Computed values

When a neutral Nb vacancy in NbNi2Al3 in P4/mmm (24-atom cell, from the pure elements) is calculated with GGA-PBEsol, the formation energy E<sub>f</sub> is 1.96 eV.